Task: estimate the PET-MAD-S 1.6 (machine-learned potential) result for a substitutional Sn impurity at the Ti site (Sn_Ti) in ordered Hf0.5Ti0.5N in P-6m2 (1 of 9 replaced).
Answer: substitution energy 6.44 eV

Task: estimate the r²SCAN result for Nb substituting for Ru in RuO2 in P42/mnm (1 in 8).
Answer: substitution energy -5.07 eV

Q: What does r²SCAN give for Na substituting for Zr in Hf3ZrMo2N6 in R3 (1 in 4)?
A: The substitution energy is 1.42 eV.

Q: What does PBE+D3(BJ) give for Ce substituting for Si (site 2 of 2) in GeSi5N8 in I-4 (1 in 10) (remark: doubtful: it includes the strain energy of another functional's geometry)?
A: The substitution energy is 0.42 eV.

Task: estimate the PBE result for a substitutional Sc impurity at the In site (Sc_In) in ordered In0.25Ga0.25Al0.5N in R3m (1 of 4 replaced).
Answer: substitution energy -3.79 eV

Q: What does SevenNet-0 (machine-learned potential) give for a substitutional Si impurity at the Al site (Si_Al) in ScZnAlO4 in R3m (1 of 4 replaced)?
A: The substitution energy is 2.47 eV.

Task: estimate the PBE+D3(BJ) result for a substitutional As impurity at the Se site (As_Se) (next to 3 Nb) in NbWSe4 in P-6m2 (1 of 16 replaced).
Answer: substitution energy 1.64 eV

Task: estimate the vdW-DF-cx result for Mo substituting for Zr in ZrTe5 in Cmcm (1 in 6) (remark: doubtful: it includes the strain energy of another functional's geometry).
Answer: substitution energy 3.37 eV

Q: What does PBE give for a substitutional Na impurity at the Mg site (Na_Mg) in ordered Mg0.5Zn0.5Se in P6_3mc ((0001) biaxial strain ε∥ = +1.2% (ordered-cell indexing), 1 of 8 sublattice sites)?
A: The substitution energy is 2.07 eV.

Q: What does PET-MAD-S 1.6 (machine-learned potential) give for a substitutional C impurity at the Se site (C_Se) in Bi2Se in I4_1/amd (1 of 8 replaced)?
A: The substitution energy is 4.05 eV.

Q: What does PET-OMAD-S (machine-learned potential) give for Cl substituting for Se (site 1 of 3) in a sheet of HfSSe (1 in 9)?
A: The substitution energy is -0.78 eV.

Task: estimate the r²SCAN result for a substitutional Ta impurity at the Hf site (Ta_Hf) (site 1 of 2) in Hf4WC5 in R-3m (1 of 12 replaced) (remark: doubtful: it includes the strain energy of another functional's geometry).
Answer: substitution energy 0.75 eV

Task: estimate the PBEsol result for a substitutional Br impurity at the S site (Br_S) (5-fold site) in a sheet of ordered Sb2S1.5Te1.5 (1 of 6 replaced) (remark: doubtful: it includes the strain energy of another functional's geometry).
Answer: substitution energy 0.14 eV

Q: What does LDA give for a substitutional Si impurity at the Ga site (Si_Ga) (site 1 of 4) in ordered GaTe0.25Se0.5S0.25 in P3m1 (1 of 16 replaced) (remark: doubtful: it includes the strain energy of another functional's geometry)?
A: The substitution energy is 1.29 eV.

Q: What does r²SCAN give for Al substituting for Si in CrSiTe3 in R-3 (1 in 6) (remark: doubtful: it includes the strain energy of another functional's geometry)?
A: The substitution energy is 0.33 eV.

Q: What does MACE-MPA-0 (machine-learned potential) give for a substitutional Cl impurity at the S site (Cl_S) in ordered CdS0.5Se0.5 in P-4m2 ((001)-oriented, in-plane biaxial strain of +3%, 1 of 8 sites doped)?
A: The substitution energy is -0.24 eV.

Q: What does r²SCAN give for a substitutional Zn impurity at the Ga site (Zn_Ga) in In2GaTe2Se in P3m1 (1 of 4 replaced)?
A: The substitution energy is -0.13 eV.

Q: What does MACE-MPA-0 (machine-learned potential) give for a substitutional Se impurity at the Cl site (Se_Cl) in ordered Cs0.5Rb0.5Cl in P4/mmm (1 of 16 replaced)?
A: The substitution energy is 2.91 eV.

Q: What does LDA give for a substitutional Ga impurity at the Al site (Ga_Al) (site 1 of 2) in cadmium thioaluminate (CdAl2S4) in I-4 (1 of 10 replaced)?
A: The substitution energy is 1.03 eV.

Q: What does LDA give for a substitutional Sn impurity at the Al site (Sn_Al) in wurtzite aluminum nitride in P6_3mc (1 of 24 replaced)?
A: The substitution energy is 5.69 eV.

Q: What does PBE+D3(BJ) give for P substituting for S (site 6 of 9) in monoclinic TaS3 in P21/m (1 in 36)?
A: The substitution energy is 0.94 eV.

Q: What does LDA give for a substitutional P impurity at the Ge site (P_Ge) (site 1 of 5) in Ge5Si9 in R3m (1 of 15 replaced) (remark: doubtful: it includes the strain energy of another functional's geometry)?
A: The substitution energy is 0.31 eV.

Task: estimate the LDA result for a substitutional Ge impurity at the In site (Ge_In) in CuIn2S4 in I4_1/amd (1 of 8 replaced) (remark: doubtful: it includes the strain energy of another functional's geometry).
Answer: substitution energy 0.29 eV

Q: What does PBEsol give for Ge substituting for In in CuInF4 in C2/m (1 in 5)?
A: The substitution energy is 0.65 eV.

Q: What does PET-OMAD-S (machine-learned potential) give for a substitutional Hf impurity at the Nb site (Hf_Nb) (site 1 of 2) in ordered Ta0.5Nb0.5Si2 in P2 (1 of 6 replaced)?
A: The substitution energy is 0.24 eV.

Task: estimate the r²SCAN result for a substitutional In impurity at the Si site (In_Si) (site 2 of 2) in SnSi2Ge3 in P3m1 (1 of 8 replaced) (remark: doubtful: it includes the strain energy of another functional's geometry).
Answer: substitution energy 0.29 eV

Task: estimate the optB88-vdW result for a substitutional C impurity at the N site (C_N) (site 7 of 8) in YSc5In2N8 in R3m (1 of 24 replaced) (remark: doubtful: it includes the strain energy of another functional's geometry).
Answer: substitution energy 3.92 eV

Task: estimate the PBEsol result for a substitutional Si impurity at the In site (Si_In) (4-fold site) in In2CS in P3m1 ((0001) biaxial strain ε∥ = +1% (ordered-cell indexing), 1 of 18 sublattice sites).
Answer: substitution energy 0.60 eV

Q: What does PET-OMAD-S (machine-learned potential) give for a substitutional Sb impurity at the Nb site (Sb_Nb) in ordered ZrTa0.5Nb0.5N2 in Pmm2 (1 of 4 replaced)?
A: The substitution energy is 5.64 eV.

Q: What does r²SCAN give for a substitutional Nb impurity at the Ge site (Nb_Ge) in ordered Ge0.25Si0.75O2 in Cmmm (1 of 4 replaced)?
A: The substitution energy is -1.10 eV.

Q: What does SCAN give for a substitutional B impurity at the Ge site (B_Ge) in ordered Ge0.5Si0.5O2 in I4_1md (1 of 6 replaced) (remark: doubtful: it includes the strain energy of another functional's geometry)?
A: The substitution energy is 2.17 eV.

Task: estimate the LDA result for S substituting for P in P in Cmce (1 in 24).
Answer: substitution energy 0.53 eV